DFT results

K1 Rb1 S3 Si1 (#12) by r²SCAN+rVV10 shifted to the HSE06 gap -> optical absorption edge at 1 μm⁻¹ (direct transitions only) 4.43 eV, calculated energy difference ΔE (absorption onset minus band gap) 0.59 eV, optical absorption edge at 10 μm⁻¹ (direct transitions only) 4.97 eV, absorption coefficient at 589 nm from direct transitions 0.00 per μm, ideal solar conversion efficiency of a 0.5 micron thick PV cell without phonon-assisted absorption 0.0 %
KNO3 phase IV by r²SCAN shifted to the HSE06 gap -> optical absorption edge at 1 μm⁻¹ (direct transitions only) 5.47 eV, calculated energy difference ΔE (absorption onset minus band gap) 0.07 eV, optical absorption edge at 10 μm⁻¹ (direct transitions only) 5.82 eV, absorption coefficient at 589 nm from direct transitions 0.00 per μm, ideal solar conversion efficiency of a 0.5 micron thick PV cell without phonon-assisted absorption 0.0 %
LaYGa2O6 (Pmc21) by r²SCAN shifted to the HSE06 gap -> optical absorption edge at 1 μm⁻¹ (direct transitions only) 5.66 eV, calculated energy difference ΔE (absorption onset minus band gap) 0.22 eV, optical absorption edge at 10 μm⁻¹ (direct transitions only) 6.18 eV, absorption coefficient at 589 nm from direct transitions 0.00 per μm, ideal solar conversion efficiency of a 0.5 micron thick PV cell without phonon-assisted absorption 0.0 %
F3 K1 Mo1 O2 (#74) by r²SCAN shifted to the HSE06 gap -> optical absorption edge at 1 μm⁻¹ (direct transitions only) 5.48 eV, calculated energy difference ΔE (absorption onset minus band gap) 0.33 eV, optical absorption edge at 10 μm⁻¹ (direct transitions only) 5.55 eV, absorption coefficient at 589 nm from direct transitions 0.00 per μm, ideal solar conversion efficiency of a 0.5 micron thick PV cell without phonon-assisted absorption 0.0 %